Calculated properties

HSE06@PBE gives GaAlN2 (I-42d) a calculated smallest direct gap of 4.239 eV.